Calculated properties

According to DFT-r2SCAN, Ni-terminated δ-Ni2Si(001) with a flat, clean surface (termination with the outermost layer 0.38 Å above the (Si) layer beneath it, primitive surface unit cell) has a relaxation of the surface layer spacing d12 (positive if it expands) of -41.5 %.

According to DFT-r2SCAN, Al/Zr-terminated D023 Al3Zr(001) with a flat, clean surface (termination with the outermost layer 2.16 Å above the (Al) layer beneath it, primitive surface unit cell) has a relaxation of the surface layer spacing d12 (positive if it expands) of -3.1 %.

According to DFT-r2SCAN, Al-terminated D513 Cu2Al3(0001) with a flat, clean surface (termination with the outermost layer 0.95 Å above the (Cu) layer beneath it, primitive surface unit cell) has a relaxation of the surface layer spacing d12 (positive if it expands) of -4.8 %.

According to DFT-r2SCAN, Al-terminated D022 Al3Ti(101) with a flat, clean surface (cut with its top layer 0.87 Å above the next (Al) layer, termination variant 1, primitive surface cell) has a relaxation of the surface layer spacing d12 (positive if it expands) of -18.3 %.

At the DFT-r2SCAN level, Al-terminated L12 Al3Sc(100) with a flat, clean surface ((1×1) surface cell) shows a relaxation of the surface layer spacing d12 (positive if it expands) of 1.2 %.

At the DFT-r2SCAN level, Mo-terminated A15 Mo3Al(110) with a flat, clean surface (cut with its top layer 0.87 Å above the next (Mo) layer, termination variant 1, primitive surface cell) shows a relaxation of the surface layer spacing d12 (positive if it expands) of -15.9 %.

According to DFT-r2SCAN, C11b MoSi2(110) with a flat, clean surface (surface unit cell of area 142 Å²) has a relaxation of the surface layer spacing d12 (positive if it expands) of -1.9 %.

According to DFT-r2SCAN, Ti-terminated L10 TiAl(110) with a flat, clean surface ((1×1) surface cell) has a relaxation of the surface layer spacing d12 (positive if it expands) of -10.2 %.

According to DFT-r2SCAN, fluorite AuAl2(110) with a flat, clean surface (surface unit cell of area 153 Å²) (remark: the bare face reconstructs in this cell) has a relaxation of the surface layer spacing d12 (positive if it expands) of -1.5 %.

At the DFT-r2SCAN level, clean Si-terminated NiSi(001) surface (MnP-type structure) (termination with the outermost layer 0.59 Å above the (Ni) layer beneath it, 103 Å² surface supercell) (remark: the bare face reconstructs in this cell) shows a relaxation of the surface layer spacing d12 (positive if it expands) of -33.1 %.

At the DFT-r2SCAN level, hcp Ru(10-10) with a flat, clean surface (cut with its top layer 0.78 Å above the next, primitive surface cell) shows a relaxation of the surface layer spacing d12 (positive if it expands) of -12.5 %.

At the DFT-r2SCAN level, clean Hf-terminated HfAl(010) surface (CrB-type structure) (termination with the outermost layer 1.00 Å above the (Al) layer beneath it, primitive surface unit cell) shows a relaxation of the surface layer spacing d12 (positive if it expands) of -22.9 %.

According to DFT-r2SCAN, ideal flat TiSi(010) surface in the FeB-type phase, free of adsorbates ((1×1) surface cell) has a relaxation of the surface layer spacing d12 (positive if it expands) of -2.9 %.

According to DFT-r2SCAN, Mo-terminated A15 Mo3Si(110) with a flat, clean surface (cut with its top layer 0.86 Å above the next (Mo) layer, termination variant 1, primitive surface cell) has a relaxation of the surface layer spacing d12 (positive if it expands) of 2.8 %.

According to DFT-r2SCAN, Al-terminated Cmmm Al2Ti(010) with a flat, clean surface (cut with its top layer 1.89 Å above the next (Ti) layer, primitive surface cell, with the a axis shorter than b) has a relaxation of the surface layer spacing d12 (positive if it expands) of 2.8 %.

At the DFT-r2SCAN level, clean Ta-terminated Ta₂Si(110) surface (CuAl₂-type structure) (termination with the outermost layer 0.75 Å above the (Si) layer beneath it, primitive surface unit cell) shows a relaxation of the surface layer spacing d12 (positive if it expands) of -72.2 %.

According to DFT-r2SCAN, clean, flat Si-terminated B20-CoSi(110) surface (terminated with the top layer 0.58 Å above the next (Co/Si) layer, (1×1) surface cell) has a relaxation of the surface layer spacing d12 (positive if it expands) of -1.7 %.

According to DFT-r2SCAN, Si-terminated fluorite NiSi2(100) with a flat, clean surface ((1×1) surface cell) has a relaxation of the surface layer spacing d12 (positive if it expands) of 11.2 %.

According to DFT-r2SCAN, fcc Cu(511) with a flat, clean surface (primitive surface cell) has a relaxation of the surface layer spacing d12 (positive if it expands) of -11.1 %.

According to DFT-r2SCAN, ideal flat Al-terminated Al₅Mo(101̄1) surface of the R3̄c phase, free of adsorbates (cut with its top layer 0.32 Å above the next (Al) layer, termination variant 1, primitive surface cell) has a relaxation of the surface layer spacing d12 (positive if it expands) of 56.1 %.

At the DFT-r2SCAN level, Si-terminated fluorite CoSi2(210) with a flat, clean surface ((1×1) surface cell) shows a relaxation of the surface layer spacing d12 (positive if it expands) of -21.7 %.

According to DFT-r2SCAN, clean Ni-terminated NiAl(111) surface (CsCl-type structure) ((1×1) surface cell) has a relaxation of the surface layer spacing d12 (positive if it expands) of -38.4 %.

According to DFT-r2SCAN, ideal flat Al-terminated AuAl(001) surface of the P21/m phase, free of adsorbates (cut with its top layer 1.02 Å above the next (Au) layer, primitive surface cell, cell with β = 92°) has a relaxation of the surface layer spacing d12 (positive if it expands) of -9.2 %.

According to DFT-r2SCAN, Al-terminated fluorite PtAl2(111) with a flat, clean surface (termination with the outermost layer 0.85 Å above the (Pt) layer beneath it, primitive surface unit cell) has a relaxation of the surface layer spacing d12 (positive if it expands) of -29.5 %.